Relaxed structures from a DFT study of a Si dangling bond (backed by three Si, a model of the Pb1 centre) near the interface of SiO2 on Si(001)

They can include metastable forms and reference structures, such as a clean host or a free molecule. Learned potentials proposed many of the starting structures, and made any amorphous part.

A reaction's end (H8O86SSi166), relaxed in r2SCAN:
261
Lattice="12.1738 0 0 0 12.1738 0 -0.3008 0.1299 29.8115" pbc="T T T"
O 0.973 8.339 0.014
O 5.999 6.087 0.122
Si 9.428 11.241 0.124
O 3.81 1.556 0.277
Si 2.466 8.978 0.385
Si 2.286 0.98 0.546
O 10.536 10.152 0.545
Si 4.506 5.553 0.642
Si 5.361 1.942 0.717
Si 7.49 6.622 0.697
Si 11.744 7.689 0.663
Si 7.217 10.497 0.717
Si 11.963 3.945 0.778
Si 9.631 3.34 0.942
O 9.858 0.378 0.95
Si 2.369 11.012 1.679
Si 3.556 7.365 1.808
Si 6.154 0.06 1.91
Si 1.143 2.45 1.978
Si 12.145 5.897 2.022
Si 7.291 8.554 2.03
Si 10.972 9.441 1.979
Si 4.874 3.75 2.093
Si 8.454 4.993 2.073
Si 9.681 1.41 2.214
Si 0.58 10.427 3.195
Si 4.22 11.562 3.152
Si 2.966 3.145 3.328
Si 1.818 6.666 3.273
Si 5.36 8.007 3.263
Si 7.834 0.683 3.437
Si 6.683 4.303 3.44
Si 10.29 5.572 3.423
Si 9.116 9.086 3.398
Si 11.604 1.777 3.456
Si 3.587 1.223 4.572
Si 1.179 8.559 4.573
Si 4.79 9.808 4.643
Si 10.908 3.677 4.707
Si 2.404 4.926 4.73
Si 6.025 6.187 4.674
Si 8.482 10.97 4.693
Si -0.01 12.118 4.742
Si 7.24 2.481 4.796
Si 9.713 7.343 4.82
Si 1.82 0.617 6.032
Si 5.368 1.837 6.034
Si 2.976 9.164 5.999
Si 6.631 10.374 6.028
Si 9.095 3.074 6.093
Si 0.558 4.311 6.055
Si 4.233 5.531 6.062
Si 7.836 6.745 6.088
Si 11.581 7.977 6.059
Si 10.3 11.563 6.067
Si 9.702 1.234 7.416
Si 1.177 2.461 7.381
Si 4.807 3.676 7.398
Si 8.457 4.904 7.43
Si -0.032 6.132 7.415
Si 3.601 7.356 7.401
Si 7.236 8.568 7.432
Si 10.914 9.764 7.442
Si 2.39 10.974 7.399
Si 6.016 12.198 7.394
Si 7.852 0.642 8.749
Si 11.526 1.864 8.757
Si 2.986 3.081 8.757
Si 6.628 4.274 8.775
Si 10.299 5.525 8.763
Si 1.788 6.727 8.771
Si 5.419 7.943 8.787
Si 9.074 9.151 8.791
Si 0.563 10.402 8.778
Si 4.202 11.578 8.765
Si -0.049 0.06 10.133
Si 3.586 1.248 10.109
Si 7.257 2.46 10.129
Si 10.923 3.696 10.121
Si 2.401 4.9 10.131
Si 6.012 6.095 10.149
Si 9.662 7.307 10.149
Si 1.147 8.552 10.109
Si 4.809 9.768 10.134
Si 8.459 11.002 10.117
Si 1.769 0.665 11.498
Si 5.414 1.847 11.462
Si 9.085 3.106 11.48
Si 0.591 4.281 11.487
Si 4.194 5.498 11.538
Si 7.838 6.682 11.523
Si 11.501 7.929 11.472
Si 2.97 9.14 11.459
Si 6.633 10.399 11.478
Si 10.281 11.631 11.47
Si 9.697 1.299 12.835
Si -0.014 6.104 12.825
Si 7.207 8.55 12.805
Si 10.848 9.769 12.781
Si 2.35 10.962 12.783
Si 6.013 12.224 12.844
Si 1.205 2.486 12.906
Si 4.825 3.639 12.863
Si 8.465 4.868 12.931
Si 3.549 7.349 12.871
Si 9.008 9.201 14.137
Si 0.515 10.324 14.101
Si 4.156 11.554 14.147
Si 7.846 0.747 14.175
Si 11.512 1.904 14.223
Si 10.373 5.515 14.2
Si 5.389 7.982 14.182
Si 3.066 3.014 14.3
Si 6.595 4.227 14.29
Si 1.753 6.698 14.268
Si -0.089 12.153 15.426
Si 5.985 6.162 15.502
Si 9.736 7.404 15.453
Si 8.382 11.068 15.457
Si 3.6 1.103 15.641
Si 10.934 3.712 15.646
Si 2.515 4.889 15.619
Si 1.061 8.548 15.574
Si 4.787 9.785 15.568
Si 7.163 2.394 15.756
Si 7.952 6.59 16.657
Si 10.295 11.442 16.739
Si 1.78 0.106 16.817
Si 2.839 9.359 16.833
Si 6.451 10.931 16.798
Si 8.899 3.553 16.894
Si 0.686 4.324 16.939
Si 11.264 8.466 16.909
Si 5.55 1.057 17.006
Si 4.315 5.572 17.032
O 8.303 5.064 17.141
O 10.749 9.963 17.278
O 2.333 10.828 17.339
O 0.403 5.785 17.604
H 4.809 4.351 17.741
H 10.055 0.16 17.905
O 7.845 7.623 17.915
O 1.247 0.765 18.209
O 1.026 3.356 18.212
O 3.068 8.428 18.177
O 6.891 10.159 18.195
O 9.236 3.103 18.435
O 11.361 7.848 18.42
Si 4.139 7.3 18.666
Si 7.027 8.67 18.824
Si 11.718 6.342 18.852
O 10.373 5.472 18.994
O 5.534 8.074 18.979
Si 1.567 2.092 19.058
Si 4.601 1.361 19.193
O 3.179 2.186 19.24
Si 9.661 4.157 19.601
O 4.345 12.022 19.771
O 3.696 6.718 20.14
O 5.592 2.169 20.192
O 0.431 6.307 20.183
O 7.836 8.789 20.214
O 8.382 4.653 20.428
O 0.764 1.974 20.46
O 10.744 3.423 20.512
H 2.147 10.992 20.535
O 6.038 5.714 20.8
O 7.973 1.477 21.035
Si 3.466 11.398 21.011
O 10.557 0.868 21.126
H 2.389 7.929 21.126
O 8.687 11.146 21.082
Si 11.509 2.189 21.185
Si 4.679 6.358 21.4
Si 6.534 2.041 21.499
Si 7.251 4.932 21.523
Si 8.121 9.697 21.521
Si 9.069 0.439 21.616
Si 0.528 6.89 21.683
O 4.214 10.122 21.669
O 1.728 7.961 21.826
O 3.327 0.39 22.13
O 6.729 3.52 22.127
O 11.31 7.616 22.053
O 5.045 7.708 22.199
O 3.971 5.253 22.339
O 6.726 9.813 22.317
O 9.218 9.062 22.502
O 5.844 1.075 22.614
O 0.726 5.606 22.648
Si 5.231 9.268 22.577
O 11.729 2.626 22.726
O 7.755 5.857 22.754
O 8.943 0.52 23.233
Si 4.311 1.139 23.167
O 3.895 2.694 23.176
O 9.95 4.593 23.199
Si 10.39 8.233 23.213
Si 3.85 4.239 23.597
Si 10.942 3.491 23.844
Si 8.929 5.669 23.853
O 9.707 7.057 24.101
Si 1.02 5.243 24.187
O 11.295 9.13 24.217
O 4.975 9.448 24.173
O 2.425 4.483 24.306
O 11.214 0.242 24.416
O 4.188 0.404 24.612
Si 9.768 0.929 24.55
O 9.99 2.519 24.711
O 5.013 4.542 24.69
O -0.131 4.246 24.753
O 1.584 12.112 24.797
O 1.019 6.601 25.041
O 4.791 7.086 25.164
O 8.352 5.142 25.257
Si 5.409 8.55 25.452
Si 0.153 12.186 25.547
O 7.031 8.541 25.644
Si 2.969 12.271 25.634
Si 11.168 9.382 25.82
O 9.041 0.419 25.875
Si 4.916 5.644 25.876
O 9.57 9.455 26.071
O -0.246 10.76 26.248
Si 1.042 7.305 26.489
O 2.25 8.373 26.48
O 3 10.908 26.503
O 0.228 1.301 26.574
O 2.802 1.397 26.596
Si 8.072 9.292 26.641
Si 7.736 5.109 26.743
O 11.83 8.143 26.653
O 3.632 5.281 26.77
O 6.253 5.753 26.768
O 4.755 9.081 26.844
O 7.463 10.784 26.879
O 7.481 3.583 27.189
Si 3.207 9.459 27.169
Si 8.351 12.102 27.22
Si 1.507 1.915 27.42
O 1.736 3.529 27.616
O 1.308 6.152 27.615
O 8.728 5.918 27.744
O 7.44 1.096 27.841
Si 2.45 4.992 27.826
H 5.575 11.229 27.803
O 8.198 8.5 28.04
S 4.914 0.125 28.261
O 9.409 11.66 28.356
Si 7.389 2.592 28.451
Si 8.748 7.17 28.806
O 2.937 9.439 28.773
H 3.913 11.562 28.756
O 1.327 1.188 28.862
H -0.128 4.301 29.174
O 6.023 2.705 29.33
O 8.689 2.935 29.334
O 3.166 5.155 29.279
H 6.181 10.144 29.343
O 10.273 7.438 29.355

A reaction's end (H8O86SSi166), relaxed in r2SCAN:
261
Lattice="12.1738 0 0 0 12.1738 0 -0.3008 0.1299 29.8115" pbc="T T T"
O 0.922 8.323 0.032
Si 9.371 11.289 0.138
O 6.034 5.899 0.169
O 3.844 1.388 0.265
Si 2.43 8.929 0.374
O 10.396 10.098 0.5
Si 2.284 0.938 0.555
Si 5.332 1.902 0.748
Si 4.494 5.497 0.657
Si 7.479 6.585 0.696
Si 11.692 7.678 0.667
Si 7.127 10.674 0.747
Si 11.935 3.919 0.753
Si 9.591 3.296 0.909
O 9.913 0.322 1.055
Si 2.341 10.977 1.675
Si 3.533 7.332 1.795
Si 7.195 8.592 1.916
Si 10.894 9.447 1.946
Si 1.134 2.44 1.972
Si 12.107 5.874 2.01
Si 6.167 0.142 2.088
Si 4.829 3.714 2.111
Si 8.448 4.966 2.069
Si 9.687 1.421 2.253
Si 5.324 8.018 3.237
Si 0.528 10.422 3.168
Si 4.179 11.566 3.187
Si 1.786 6.649 3.257
Si 9.024 9.113 3.341
Si 2.928 3.136 3.35
Si 6.658 4.299 3.431
Si 10.267 5.559 3.425
Si 7.864 0.744 3.541
Si 11.604 1.799 3.48
Si 1.14 8.555 4.549
Si 3.55 1.224 4.6
Si 4.76 9.802 4.648
Si 10.895 3.69 4.732
Si 2.377 4.93 4.736
Si 6.001 6.196 4.652
Si 8.46 10.971 4.712
Si -0.031 12.114 4.738
Si 9.655 7.363 4.773
Si 7.228 2.534 4.854
Si 1.786 0.614 6.049
Si 5.343 1.847 6.049
Si 11.533 7.984 6.029
Si 2.937 9.16 5.991
Si 6.601 10.377 6.034
Si 9.089 3.103 6.132
Si 0.54 4.321 6.073
Si 4.213 5.54 6.053
Si 7.808 6.751 6.075
Si 10.284 11.561 6.074
Si 9.683 1.237 7.422
Si 1.153 2.465 7.392
Si 4.783 3.69 7.403
Si 8.442 4.932 7.448
Si -0.065 6.151 7.409
Si 3.575 7.361 7.397
Si 7.214 8.57 7.43
Si 10.898 9.761 7.442
Si 2.367 10.968 7.403
Si 5.994 12.203 7.401
Si 7.834 0.645 8.753
Si 11.505 1.867 8.767
Si 2.966 3.088 8.762
Si 6.608 4.285 8.778
Si 10.284 5.543 8.777
Si 1.761 6.737 8.767
Si 5.396 7.947 8.786
Si 9.054 9.154 8.79
Si 0.544 10.399 8.783
Si 4.18 11.58 8.768
Si -0.065 0.061 10.137
Si 3.569 1.252 10.11
Si 7.241 2.467 10.13
Si 10.904 3.704 10.125
Si 2.377 4.908 10.13
Si 1.133 8.556 10.117
Si 4.793 9.773 10.136
Si 8.444 11.005 10.12
Si 5.992 6.103 10.153
Si 9.647 7.321 10.162
Si 1.754 0.668 11.501
Si 5.399 1.85 11.461
Si 9.069 3.111 11.483
Si 0.574 4.285 11.491
Si 4.174 5.504 11.538
Si 7.821 6.688 11.527
Si 11.488 7.938 11.483
Si 2.956 9.145 11.464
Si 6.619 10.401 11.479
Si 10.268 11.633 11.474
Si 9.686 1.304 12.838
Si -0.027 6.109 12.829
Si 7.194 8.556 12.809
Si 10.839 9.777 12.791
Si 2.338 10.968 12.789
Si 6.002 12.228 12.844
Si 1.192 2.49 12.909
Si 4.81 3.642 12.862
Si 8.451 4.872 12.934
Si 3.537 7.355 12.874
Si 8.996 9.204 14.141
Si 0.506 10.333 14.112
Si 4.147 11.557 14.15
Si 7.836 0.75 14.176
Si 11.502 1.908 14.229
Si 10.362 5.516 14.201
Si 5.378 7.985 14.185
Si 3.056 3.015 14.301
Si 6.582 4.228 14.289
Si 1.741 6.703 14.27
Si -0.094 12.161 15.441
Si 5.977 6.163 15.499
Si 9.728 7.405 15.452
Si 8.373 11.071 15.459
Si 3.597 1.106 15.644
Si 2.51 4.893 15.616
Si 1.054 8.551 15.58
Si 4.778 9.788 15.572
Si 10.928 3.717 15.652
Si 7.155 2.396 15.757
Si 7.945 6.588 16.654
Si 10.284 11.446 16.745
Si 1.782 0.11 16.827
Si 2.833 9.358 16.84
Si 6.444 10.932 16.801
Si 8.893 3.554 16.897
Si 0.686 4.331 16.941
Si 11.253 8.468 16.91
Si 5.546 1.058 17.011
Si 4.31 5.572 17.03
O 8.293 5.064 17.143
O 10.736 9.964 17.279
O 2.326 10.827 17.345
O 0.407 5.793 17.606
H 4.802 4.349 17.734
H 10.04 0.159 17.913
O 7.84 7.627 17.905
O 1.274 0.776 18.223
O 1.04 3.364 18.21
O 3.068 8.426 18.183
O 6.882 10.16 18.198
O 9.233 3.1 18.436
O 11.351 7.85 18.42
Si 4.14 7.296 18.667
Si 7.026 8.669 18.822
Si 11.714 6.346 18.852
O 10.374 5.469 18.985
O 5.536 8.067 18.982
Si 1.593 2.109 19.062
Si 4.613 1.365 19.205
O 3.205 2.214 19.247
Si 9.673 4.151 19.599
O 4.326 12.035 19.787
O 3.705 6.697 20.137
O 5.628 2.145 20.202
O 0.422 6.316 20.185
O 7.85 8.786 20.203
O 8.405 4.642 20.442
O 0.801 1.991 20.469
O 10.771 3.422 20.496
H 2.124 11.029 20.563
O 6.055 5.686 20.791
Si 3.46 11.393 21.025
O 10.598 0.867 21.109
O 8.008 1.458 21.064
H 2.394 7.941 21.129
O 8.739 11.13 21.077
Si 11.537 2.196 21.181
Si 4.7 6.341 21.39
Si 6.565 2.022 21.515
Si 7.267 4.917 21.529
Si 8.133 9.694 21.511
Si 9.12 0.422 21.618
O 4.2 10.081 21.618
Si 0.529 6.9 21.685
O 1.723 7.979 21.818
O 6.751 3.504 22.136
O 11.311 7.616 22.068
O 3.362 0.336 22.196
O 5.087 7.699 22.162
O 3.998 5.245 22.344
O 6.721 9.845 22.272
O 9.194 9.034 22.513
Si 5.239 9.263 22.534
O 5.875 1.062 22.633
O 0.746 5.613 22.643
O 11.749 2.635 22.721
O 7.761 5.845 22.762
O 9.035 0.481 23.236
Si 4.347 1.125 23.199
O 3.905 2.675 23.155
O 9.954 4.577 23.207
Si 10.381 8.226 23.226
Si 3.867 4.216 23.589
Si 10.964 3.49 23.848
Si 8.934 5.652 23.863
O 9.714 7.04 24.115
O 4.979 9.441 24.129
Si 1.045 5.25 24.181
O 11.276 9.143 24.222
O 2.44 4.47 24.294
O 11.324 0.256 24.422
Si 9.854 0.903 24.555
O 4.255 0.445 24.673
O 10.038 2.498 24.721
O -0.114 4.263 24.75
O 5.027 4.485 24.695
O 1.693 12.029 24.919
O 1.065 6.612 25.029
O 4.83 7.039 25.031
O 8.358 5.108 25.263
Si 5.412 8.507 25.382
O 7.035 8.531 25.598
Si 0.225 12.166 25.585
Si 3.077 12.283 25.733
Si 4.937 5.641 25.829
Si 11.162 9.38 25.83
O 9.127 0.368 25.869
O 9.57 9.432 26.095
O -0.248 10.756 26.273
O 2.197 8.511 26.391
Si 1.069 7.356 26.459
O 0.321 1.309 26.571
O 11.823 8.127 26.639
Si 8.053 9.281 26.62
O 2.919 1.396 26.715
Si 7.725 5.119 26.743
O 3.659 5.322 26.746
O 6.261 5.802 26.733
O 3.236 10.993 26.687
O 4.725 8.944 26.774
O 7.466 10.778 26.838
O 7.418 3.624 27.238
Si 3.244 9.456 27.176
Si 8.318 12.114 27.174
Si 1.571 1.937 27.445
O 1.762 3.562 27.583
O 1.374 6.222 27.601
O 7.35 1.112 27.674
O 8.727 5.926 27.731
Si 2.478 5.024 27.8
O 8.143 8.498 28.032
Si 7.313 2.54 28.417
O 9.33 11.762 28.386
O 2.87 9.335 28.75
Si 8.714 7.174 28.793
O 1.309 1.245 28.89
S 5.452 11.109 28.921
H 5.247 7.924 29.135
H 5.357 8.658 29.128
H -0.131 4.288 29.157
O 5.942 2.565 29.292
O 3.179 5.135 29.262
O 10.236 7.435 29.347
O 8.602 2.811 29.352
H 4.402 11.197 29.757

A reaction's end (H8O86SSi166), relaxed in r2SCAN:
261
Lattice="12.1738 0 0 0 12.1738 0 -0.3008 0.1299 29.8115" pbc="T T T"
O 0.957 8.328 0.027
O 5.995 6.084 0.124
Si 9.438 11.249 0.132
O 3.801 1.568 0.297
Si 2.457 8.962 0.377
Si 2.283 0.966 0.545
O 10.545 10.152 0.537
Si 4.502 5.552 0.644
Si 5.354 1.945 0.733
Si 7.485 6.62 0.7
Si 11.731 7.682 0.673
Si 7.235 10.507 0.735
Si 11.951 3.938 0.771
Si 9.614 3.332 0.942
O 9.882 0.376 0.967
Si 2.372 11.002 1.667
Si 3.548 7.361 1.81
Si 6.162 0.067 1.931
Si 1.136 2.445 1.971
Si 12.136 5.886 2.023
Si 7.287 8.553 2.031
Si 10.969 9.444 1.979
Si 4.871 3.756 2.101
Si 8.449 4.991 2.076
Si 9.685 1.411 2.225
Si 0.584 10.426 3.19
Si 4.217 11.559 3.152
Si 2.958 3.143 3.325
Si 1.812 6.66 3.273
Si 5.354 8.006 3.263
Si 6.68 4.305 3.447
Si 10.285 5.568 3.428
Si 9.113 9.09 3.398
Si 7.84 0.687 3.452
Si 11.606 1.781 3.463
Si 3.583 1.222 4.57
Si 1.176 8.557 4.571
Si 4.787 9.808 4.645
Si 10.906 3.678 4.715
Si 2.4 4.922 4.731
Si 6.022 6.19 4.678
Si 8.482 10.968 4.701
Si -0.009 12.115 4.741
Si 7.24 2.485 4.805
Si 9.711 7.344 4.819
Si 1.818 0.616 6.033
Si 5.364 1.837 6.034
Si 2.973 9.162 5.999
Si 6.628 10.373 6.031
Si 9.095 3.076 6.101
Si 0.556 4.311 6.06
Si 4.23 5.53 6.063
Si 7.835 6.747 6.089
Si 11.579 7.977 6.059
Si 10.302 11.562 6.07
Si 9.701 1.233 7.419
Si 1.176 2.46 7.383
Si 4.805 3.676 7.399
Si 8.456 4.907 7.434
Si -0.034 6.134 7.417
Si 3.598 7.356 7.402
Si 7.235 8.569 7.435
Si 10.914 9.763 7.444
Si 2.389 10.972 7.4
Si 6.014 12.199 7.396
Si 7.85 0.642 8.75
Si 11.525 1.864 8.759
Si 2.985 3.081 8.758
Si 6.626 4.275 8.776
Si 10.299 5.527 8.766
Si 1.786 6.728 8.773
Si 5.417 7.942 8.789
Si 9.073 9.152 8.793
Si 0.563 10.402 8.78
Si 4.201 11.578 8.767
Si -0.049 0.06 10.135
Si 3.585 1.248 10.11
Si 7.256 2.461 10.13
Si 10.922 3.697 10.122
Si 2.4 4.9 10.132
Si 1.147 8.552 10.111
Si 4.808 9.768 10.135
Si 8.458 11.002 10.119
Si 6.011 6.096 10.151
Si 9.661 7.308 10.152
Si 1.768 0.665 11.5
Si 5.413 1.848 11.462
Si 9.084 3.107 11.481
Si 0.59 4.282 11.488
Si 4.193 5.499 11.539
Si 7.837 6.683 11.524
Si 11.5 7.93 11.474
Si 2.969 9.14 11.461
Si 6.632 10.399 11.48
Si 10.281 11.632 11.471
Si 9.697 1.301 12.835
Si -0.015 6.105 12.827
Si 7.206 8.551 12.806
Si 10.847 9.77 12.782
Si 2.349 10.963 12.784
Si 6.013 12.225 12.845
Si 1.203 2.487 12.907
Si 4.824 3.639 12.864
Si 8.464 4.869 12.932
Si 3.549 7.35 12.873
Si 9.007 9.202 14.138
Si 0.514 10.326 14.102
Si 4.155 11.555 14.147
Si 7.846 0.749 14.175
Si 11.511 1.906 14.224
Si 10.372 5.516 14.201
Si 5.388 7.983 14.183
Si 3.065 3.016 14.3
Si 6.594 4.229 14.29
Si 1.752 6.699 14.27
Si -0.091 12.154 15.427
Si 5.985 6.164 15.503
Si 9.735 7.405 15.454
Si 8.381 11.069 15.457
Si 3.598 1.105 15.639
Si 10.933 3.714 15.648
Si 2.515 4.889 15.62
Si 1.06 8.549 15.575
Si 4.786 9.787 15.569
Si 7.164 2.396 15.755
Si 7.952 6.591 16.659
Si 10.293 11.444 16.739
Si 1.779 0.108 16.818
Si 2.838 9.361 16.833
Si 6.451 10.932 16.797
Si 8.898 3.555 16.898
Si 0.685 4.326 16.94
Si 11.263 8.467 16.91
Si 5.55 1.06 17
Si 4.315 5.573 17.032
O 8.302 5.066 17.144
O 10.747 9.964 17.279
O 2.332 10.83 17.34
O 0.406 5.788 17.605
H 4.808 4.354 17.744
H 10.053 0.161 17.906
O 7.845 7.625 17.917
O 1.246 0.766 18.21
O 1.023 3.357 18.213
O 3.067 8.43 18.177
O 6.892 10.162 18.195
O 9.235 3.105 18.439
O 11.36 7.85 18.421
Si 4.14 7.303 18.664
Si 7.027 8.673 18.824
Si 11.719 6.345 18.853
O 10.375 5.473 18.994
O 5.533 8.078 18.978
Si 1.565 2.094 19.058
Si 4.601 1.365 19.184
O 3.178 2.188 19.237
Si 9.663 4.159 19.603
O 4.349 12.025 19.762
O 3.699 6.72 20.139
O 5.593 2.176 20.181
O 0.429 6.311 20.185
O 7.834 8.793 20.215
O 8.387 4.659 20.433
O 0.765 1.975 20.462
O 10.745 3.425 20.516
H 2.152 10.985 20.521
O 6.044 5.721 20.805
O 7.972 1.475 21.023
Si 3.467 11.401 20.999
O 10.557 0.87 21.127
H 2.391 7.923 21.128
O 8.693 11.146 21.088
Si 11.51 2.19 21.188
Si 4.683 6.366 21.4
Si 6.535 2.044 21.486
Si 7.255 4.934 21.526
Si 8.124 9.697 21.524
Si 9.069 0.443 21.615
Si 0.53 6.887 21.687
O 4.219 10.137 21.674
O 1.732 7.957 21.829
O 3.316 0.403 22.11
O 6.73 3.519 22.122
O 11.316 7.612 22.067
O 5.046 7.719 22.194
O 3.974 5.262 22.341
O 6.73 9.819 22.32
O 9.219 9.055 22.501
O 5.839 1.076 22.597
O 0.733 5.597 22.644
Si 5.234 9.277 22.579
O 11.729 2.621 22.73
O 7.757 5.852 22.764
Si 4.305 1.146 23.144
O 8.933 0.537 23.231
O 3.894 2.701 23.168
O 9.957 4.594 23.203
Si 10.39 8.232 23.22
Si 3.856 4.245 23.595
Si 10.946 3.49 23.849
Si 8.933 5.665 23.861
O 9.706 7.056 24.109
Si 1.025 5.243 24.186
O 11.287 9.136 24.225
O 4.977 9.453 24.175
O 2.433 4.488 24.312
O 11.196 0.239 24.422
O 4.178 0.403 24.587
Si 9.753 0.934 24.555
O 9.993 2.522 24.72
O 5.023 4.538 24.686
O -0.122 4.242 24.755
O 1.564 12.107 24.771
O 1.017 6.607 25.03
O 4.801 7.085 25.147
O 8.365 5.129 25.265
Si 5.413 8.549 25.449
Si 0.142 12.184 25.543
O 7.037 8.543 25.635
Si 2.952 12.248 25.591
Si 11.168 9.382 25.829
O 9.021 0.421 25.875
Si 4.93 5.647 25.867
O 9.572 9.459 26.09
O -0.245 10.763 26.253
O 2.261 8.39 26.442
Si 1.06 7.318 26.476
O 3.031 10.903 26.468
O 0.253 1.305 26.559
O 2.831 1.361 26.596
Si 8.068 9.29 26.644
Si 7.741 5.104 26.748
O 11.842 8.146 26.655
O 3.654 5.28 26.769
O 6.266 5.765 26.759
O 4.765 9.068 26.846
O 7.451 10.78 26.883
O 7.465 3.584 27.197
Si 3.22 9.462 27.171
Si 8.329 12.106 27.223
Si 1.528 1.908 27.413
O 1.768 3.521 27.595
O 1.33 6.157 27.597
H 5.553 11.417 27.68
H 4.365 0.797 27.811
O 7.404 1.093 27.825
Si 2.465 4.994 27.817
O 8.732 5.909 27.752
O 8.186 8.491 28.04
Si 7.356 2.579 28.448
O 9.393 11.679 28.361
S 4.766 11.974 28.61
Si 8.741 7.166 28.809
O 2.907 9.365 28.756
O 1.338 1.19 28.855
H -0.133 4.298 29.168
O 5.973 2.681 29.302
O 3.168 5.151 29.276
H 6.214 10.16 29.344
O 8.644 2.912 29.352
O 10.263 7.436 29.361
